First-principles data

crystal & space group & theory & result \\
\hline
Sc4Ga2O & P21/m & r²SCAN & density of states at the Fermi energy 0.31 per eV per atom \\
CeYH2I4 & P-6m2 & r²SCAN+rVV10 & energy above the hull (EAH) 7 meV atom⁻¹; crystal binding energy relative to isolated atoms 3.80 eV/atom; calculated density 5.52 g/cm^3; energy of formation including the spin-orbit interaction -1.386 eV/atom \\
Ba2Pt3CuSb4 & P-4m2 & r²SCAN & 5p orbital population per Ba atom (occupied states) 6.0; normalized first moment of the occupied Ba 5p projected density of states about E_F -13.50 eV; 5d orbital population per Pt atom (occupied states) 9.2; normalized first moment of the occupied Pt 5d projected density of states about E_F -3.44 eV; 3d orbital population per Cu atom (occupied states) 9.8; normalized first moment of the occupied Cu 3d projected density of states about E_F -2.83 eV \\
Ba2LuAg5S6 & C2/m & HSE06 & calculated minimum direct energy gap 2.39 eV; calculated electronic band gap E_g with SOC included 2.29 eV \\
La4Sb3Se & P2/c & r²SCAN+rVV10 & average volume per atom 33.1 Å³ per atom \\
Zr2CrZn & P4/mmm & r²SCAN & ε′(633 nm) 2.5; imaginary part of the relative permittivity at 633 nm 23 \\
Na5InBr6 & C2/m & r²SCAN+rVV10 & energy above the hull (EAH) 31 meV atom⁻¹; crystal binding energy relative to isolated atoms 3.03 eV/atom; calculated density 3.57 g/cm^3 \\
Mn4SnTe8 & R-3m & r²SCAN+rVV10 & normalized first moment of the occupied Te 5s projected density of states about E_F -11.29 eV; 5p orbital population per Te atom (occupied states) 4.5; normalized first moment of the occupied Te 5p projected density of states about E_F -2.79 eV \\
ZrCu3 & Fm-3m & r²SCAN & 4d orbital population per Zr atom (occupied states) 3.5; normalized first moment of the occupied Zr 4d projected density of states about E_F -2.35 eV; 3d orbital population per Cu atom (occupied states) 9.7; normalized first moment of the occupied Cu 3d projected density of states about E_F -3.11 eV \\
CaAsO3 & P1 & r²SCAN shifted to the HSE06 gap & direct-transition absorption onset at α = 1 × 10⁴ cm⁻¹ 4.30 eV; calculated energy difference ΔE (absorption onset minus band gap) 0.04 eV; direct-transition absorption onset at α = 10 × 10⁴ cm⁻¹ 4.39 eV; direct optical absorption coefficient α at λ = 589 nm 0.00 per μm; ideal PCE at 0.5 μm absorber thickness (direct transitions only) 0.0 % \\
Ca4Ag5Zn2 & P2/m & r²SCAN & interband part of Im ε(ω) at a photon energy of 0.5 eV 92; interband part of Im ε(ω) at a photon energy of 0.75 eV 43; interband part of Im ε(ω) at a photon energy of 1 eV 25; interband part of Im ε(ω) at a photon energy of 1.25 eV 21; interband part of Im ε(ω) at a photon energy of 1.5 eV 15; interband part of Im ε(ω) at a photon energy of 2 eV 10 \\
Sr3GeN3 & R-3 & GW (G0W0@r²SCAN) & calculated minimum direct energy gap 1.23 eV; quasiparticle weight at the valence band maximum 0.73; quasiparticle residue at the bottom of the conduction band 0.74; calculated electronic band gap E_g with SOC included 0.94 eV; calculated minimum direct band gap with spin-orbit coupling 1.23 eV \\
K3SnF7 & Cm & r²SCAN & 3p orbital population per K atom (occupied states) 6.0; centre of gravity of the occupied K 3p states with respect to the top of the valence band -10.10 eV; 5s orbital population per Sn atom (occupied states) 0.6; centre of gravity of the occupied Sn 5s states with respect to the top of the valence band -5.80 eV; 5p orbital population per Sn atom (occupied states) 0.7; centre of gravity of the occupied Sn 5p states with respect to the top of the valence band -3.52 eV \\
Sc2RuSnC & P4/mmm & r²SCAN & interband part of Im ε(ω) at a photon energy of 0.5 eV 37; interband part of Im ε(ω) at a photon energy of 0.75 eV 26; interband part of Im ε(ω) at a photon energy of 1 eV 22; interband part of Im ε(ω) at a photon energy of 1.25 eV 20; interband part of Im ε(ω) at a photon energy of 1.5 eV 18; interband part of Im ε(ω) at a photon energy of 2 eV 13 \\
CsCdNpTe3 & Cmcm & r²SCAN+rVV10 & conduction-band effective mass along a 1.5 m0; electron effective mass along the c axis 2.4 m0; electron effective mass along b 23 m0 \\
NbNi5 & F-43m & r²SCAN & d_NN(Ni–Ni) 2.30 Å; shortest Nb–Ni distance 2.71 Å \\
LaRhIrO6 & P-31c & HSE06 & calculated band gap 1.02 eV \\
EuAlSn & P63/mmc & r²SCAN & net spin moment 2.34 Bohr magnetons per atom \\
Mg2RhPt9 & P4/mmm & r²SCAN & density of states at the Fermi energy 0.87 per eV per atom \\
Au7Sn5 & P-1 & r²SCAN & DOS at E_F with SOC 0.37 per eV per atom \\
Na2Y(CO3)F3 & Pbca & r²SCAN & formation energy per atom -2.95 eV/atom \\
KPbCuBr5 & C2/c & r²SCAN+U+rVV10 & shortest Cu–Br distance 2.39 Å; shortest Pb–Br distance 2.91 Å; shortest K–Br distance 3.19 Å \\
CsCrTeO6 & P312 & r²SCAN & shortest Cr–O distance 1.87 Å; shortest Te–O distance 1.93 Å; shortest Cs–O distance 3.08 Å \\
Sr2Cu3GaGe4 & P-4m2 & r²SCAN & bulk modulus K 76 GPa \\
Hf4PdC3 & R-3m & r²SCAN & 5d orbital population per Hf atom (occupied states) 2.8; 4d orbital population per Pd atom (occupied states) 9.2; normalized first moment of the occupied Pd 4d projected density of states about E_F -3.54 eV; 2p orbital population per C atom (occupied states) 3.3; normalized first moment of the occupied C 2p projected density of states about E_F -3.41 eV \\
CaAg9Sn2 & R-3m & r²SCAN & Ca 3d PDOS at E_F (states/eV/Ca atom) 0.36; Ag 4d PDOS at E_F (states/eV/Ag atom) 0.043; Sn 5s PDOS at E_F (states/eV/Sn atom) 0.062; Sn 5p PDOS at E_F (states/eV/Sn atom) 0.64 \\
BaAg2GaTe4 & I-42m & r²SCAN+rVV10 & principal component of the electric field gradient at the silver site 8.30 ×10²¹ V/m²; η_Q(Ag) 0.00; principal component of the electric field gradient at the barium site -1.27 ×10²¹ V/m²; η_Q(Ba) 0.00; Ba quadrupolar coupling constant C_Q (absolute value) 7.26 MHz; highest nuclear quadrupole resonance frequency of barium 3.63 MHz \\
Sr3Pt4Sb4 & Immm & r²SCAN+rVV10 & avg. Im ε_inter for λ from 800 to 2500 nm 19 \\
C13H9N3O6S4 & P-1 & r²SCAN+rVV10 & 2p orbital population per C atom (occupied states) 2.6; centre of gravity of the occupied C 2p states with respect to the top of the valence band -6.45 eV; 1s orbital population per H atom (occupied states) 0.6; centre of gravity of the occupied H 1s states with respect to the top of the valence band -7.38 eV; 2p orbital population per O atom (occupied states) 4.3; centre of gravity of the occupied O 2p states with respect to the top of the valence band -5.41 eV \\
CaMnAl11 & C2/m & r²SCAN & bulk modulus K 76 GPa \\
BaRhAl4Si2 & P4/mmm & r²SCAN & density of states at the Fermi energy 0.24 per eV per atom \\
SrCuBiAs & P4/nmm & r²SCAN+rVV10 & interband part of Im ε(ω) at a photon energy of 0.5 eV 46; interband part of Im ε(ω) at a photon energy of 0.75 eV 17; interband part of Im ε(ω) at a photon energy of 1 eV 7.3; interband part of Im ε(ω) at a photon energy of 1.25 eV 2.6; interband part of Im ε(ω) at a photon energy of 1.5 eV 1.4; interband part of Im ε(ω) at a photon energy of 2 eV 2.0 \\